r²SCAN predicts that As1 In3 N1 P1 in Imm2 has a formation energy from the elements of -0.14 eV/atom.
PBE predicts that the barium calcium zirconium oxide BaCaZr2O6 in P4/mmm (initial space group P4/mmm, form 1) (remark: doubtful: it includes the strain energy of another functional's geometry) has a formation energy from the elements of -3.21 eV/atom.
PBEsol predicts that the magnesium iron telluride MgFeTe2 in P-4m2 (remark: not the ground state) has a formation energy from the elements of -0.15 eV/atom.
TPSS gives C5 Si3 Ti2 in R3m (remark: doubtful: it includes the strain energy of another functional's geometry) a formation energy from the elements of -0.24 eV/atom.
PBEsol gives the silver tungsten oxide AgW2O6 in Fm-3m a formation energy from the elements of -1.85 eV/atom.
PBE predicts that the rubidium lithium tantalum oxide RbLiTa2O6 in R32 (remark: doubtful: it includes the strain energy of another functional's geometry) has a formation energy from the elements of -2.55 eV/atom.
r²SCAN predicts that LiOsPb2O6 in Fm-3m has a formation energy from the elements of -1.34 eV/atom.
PBE predicts that the barium molybdenum arsenide BaMo2As2 in I4/mmm has a formation energy from the elements of -0.50 eV/atom.
PBE gives Pb2TiVSe6 in Pmm2 (remark: doubtful: it includes the strain energy of another functional's geometry) a formation energy from the elements of -0.52 eV/atom.
PBE predicts that intermetallic LaPd in Cmcm has a formation energy from the elements of -0.82 eV/atom. In the lab, it shows a formation enthalpy of -150 kJ/mol, or -0.79 eV/atom (298 K, high temperature calorimetry).
WC gives the rubidium lutetium phosphide Rb3Lu2P3 in R-3m (remark: doubtful: it includes the strain energy of another functional's geometry) a formation energy from the elements of -0.43 eV/atom.
PET-OMAD-S (machine-learned potential) predicts that NbTiAlC in P3m1 has a formation energy from the elements of -0.68 eV/atom.
LDA predicts that Bi1 In3 Se2 Te4 in Cm (remark: doubtful: it includes the strain energy of another functional's geometry) has a formation energy from the elements of -0.32 eV/atom.
PBE gives the scandium cobalt germanide ScCo2Ge2 in Pbcm a formation energy from the elements of -0.53 eV/atom.
RPBE+D3 gives Al4 As1 P3 in Amm2 (remark: doubtful: it includes the strain energy of another functional's geometry) a formation energy from the elements of -0.60 eV/atom.
PBEsol predicts that Ge1 Mn1 Pt1 Si1 in P21 has a formation energy from the elements of -0.35 eV/atom.